Simulation summary

- La2Pd6BAs (R-3m, No. 166): r2SCAN meta-GGA bulk elastic modulus 123 GPa